Calculated properties

Rb$_{2}$CuTaS$_{4}$ (rubidium copper tantalum sulfide) [Fddd, No. 70], (100) facet, 5.5 Å film / r²SCAN / surface energy per unit area: 1.0 J m-2
(110) intermetallic ScZrNi$_{2}$ surface [Fm-3m, No. 225], 6.7 Å film / r²SCAN / DOS near E$_{F}$ (about ±0.2 eV): 0.698 states/eV per atom
CsCl-type TmAu [Pm-3m], (110) surface, 7.5 Å film / PBEsol / work function φ: 3.1 eV
ordered PbSe$_{0.75}$Te$_{0.25}$ [I4/mmm, No. 139], neutral point defect $\mathrm{H_{i}}$, 40-atom cell, from the pure elements / MS1 (remark: doubtful: it includes the strain energy of another functional's geometry) / E$_{f}$: 0.9 eV
intermetallic MgRuNiAl [F-43m, No. 216] / SevenNet-l3i5 (machine-learned potential) (remark: without LO-TO splitting) / ω$_{max}$(Γ): 299 cm⁻¹
Ga2Te5 [Cmc21] / PET-OMat-S+D3(BJ) (machine-learned potential) / ΔE$_{f}$: -0.2 eV atom⁻¹
SiC [P3m1, No. 156], point defect $\mathrm{O_{C}}$ (site 1 of 5), 1 in 35 / HSE06 (remark: doubtful) / calculated E$_{gap}$ (HOMO-LUMO): 0.571 eV
intermetallic ScZr$_{3}$In$_{3}$ [P6$_{3}$/m, No. 176] / PBEsol / wavenumber of the lowest-lying optical phonon at the Brillouin zone centre (negative if imaginary): 66.01 cm⁻¹
(100) intermetallic BaGa$_{3}$Al surface [I4mm, No. 107], 13.6 Å film / PBEsol / surface energy per unit area: 0.8 J m-2
intermetallic RuCuCo$_{2}$Al$_{4}$ [I4/mmm, No. 139], neutral point defect $\mathrm{V_{Ru}}$, 32-atom cell / vdW-DF2 / DOS near E$_{F}$ (about ±0.4 eV): 0.453 states/eV per atom
LuCo2Ge2 [I4/mmm], (100) surface, 7.7 Å film / LDA / DOS near E$_{F}$ (about ±0.2 eV): 0.808 states/eV per atom
intermetallic Sc$_{3}$Ru$_{2}$Pt [P4/mmm, No. 123] / PBEsol / wavenumber of the lowest-lying optical phonon at the Brillouin zone centre (negative if imaginary): 82.54 cm⁻¹
KLaTi2O6 [P4/mmm], Hf substituting for Ti, 1 in 8 / r2SCAN+rVV10 / calculated widest gap in the density of states around E$_{F}$: 2.305 eV / calculated E$_{gap}$ (HOMO-LUMO): 2.305 eV
Mo$_{2}$AsS$_{2}$ [P-1, No. 2], neutral point defect $\mathrm{S_{As}}$, 30-atom cell / HSE06 / DOS near E$_{F}$ (about ±0.4 eV): 0.193 states/eV per atom
(11-20) intermetallic Ag$_{2}$Cu$_{5}$ surface [R-3m, No. 166], 6.7 Å film / r²SCAN / surface energy per unit area: 1.3 J m-2
ordered GaP$_{0.625}$As$_{0.375}$ [P3m1, No. 156], point defect $\mathrm{Ge_{Ga}}$ (site 2 of 8), 1 in 24 / OFR2 (remark: doubtful) / cell spin magnetic moment: 0.250 Bohr magnetons / maximum spin magnetic moment on a single atom: 0.039 Bohr magnetons
(11-20) ZnInPS surface [R3m, No. 160], 12.0 Å film / HSE06 / electron affinity: 3.7 eV
Mg2Sc2Ir4B [I4/mmm], (101) surface, 14.0 Å film / PBEsol / DOS near E$_{F}$ (about ±0.2 eV): 0.285 states/eV per atom
(010) ordered MgS$_{0.5}$Se$_{0.5}$ surface [Pmmn, No. 59], 21.3 Å film / LDA (remark: doubtful: it includes the strain energy of another functional's geometry) / surface energy per unit area: 0.6 J m-2
(11-20) ordered In$_{0.75}$Ga$_{0.25}$N surface [R-3m, No. 166], 8.0 Å film / optPBE-vdW / work function φ: 4.7 eV
MgCd$_{2}$S$_{3}$ (magnesium cadmium sulfide) [Cmc2$_{1}$, No. 36], (100) facet, 18.4 Å film / PBEsol / electron affinity: 4.3 eV
intermetallic Hf$_{3}$FeRh$_{2}$ [P4/mmm, No. 123] / PET-OMat-S (machine-learned potential) / cell volume per atom: 17 Å³/atom
SnSe$_{2}$ (tin selenide) [R-3m, No. 166], sheet, 5 layers / HSE06+D3 / cleavage energy E$_{cl}$: 0.2 J m-2
CsNaHgTe$_{2}$ (cesium sodium mercury telluride) [I-4m2, No. 119] / SCAN / harmonic mean of the directional hole effective masses: 0.257 m0
Y6Al2C [Fm-3m] / PBEsol / cell volume per atom: 25 Å³/atom
CoPd$_{3}$Se$_{6}$ (cobalt palladium selenide) [R-3, No. 148] / OFR2 / ΔE$_{f}$: -0.3 eV atom⁻¹
ordered Zr$_{0.5}$Ti$_{0.5}$IrCoZn [P-4m2, No. 115], neutral point defect $\mathrm{V_{Zn}}$ (site 2 of 2), 32-atom cell, from the pure elements / PBEsol / E$_{f}$: 2.6 eV
RhCr$_{3}$S$_{6}$ (rhodium chromium sulfide) [R-3, No. 148], point defect $\mathrm{Sn_{Cr}}$ (site 2 of 2), 1 in 9 / PBEsol / cell parameter a: 5.848 Å / c-axis lattice parameter: 16.80 Å / doped-site bond distance d$_{avg}$, averaged over the 6 nearest neighbours: 2.542 Å / volume change per atom: 4.131 %
Pt3S4Te2 [C2/m], neutral S vacancy, 27-atom cell, from the pure elements / r2SCAN+D3(BJ) / E$_{f}$: 2.1 eV
ordered CdSe$_{0.875}$Te$_{0.125}$ [Pm, No. 6], neutral point defect $\mathrm{Te_{Se}}$ (site 2 of 5), 32-atom cell, from the pure elements / PET-MAD-S 1.6 (machine-learned potential) / E$_{f}$: 0.4 eV
SrWF$_{6}$ (strontium tungsten fluoride) [C2, No. 5] / PBEsol / cell parameter a: 5.441 Å / cell length b: 9.416 Å / c-axis lattice parameter: 5.327 Å / ρ$_{calc}$: 4.691 g/cc / nearest-neighbor distance averaged over all atoms: 2.027 Å / average bond length from W to its 6 closest atoms: 1.972 Å
Ba$_{3}$ZrRu$_{2}$O$_{9}$ (barium zirconium ruthenium oxide) [P6$_{3}$/mmc, No. 194], point defect $\mathrm{Sn_{Ru}}$, 1 in 4 / r²SCAN / DOS near E$_{F}$ (about ±0.4 eV): 0.436 states/eV per atom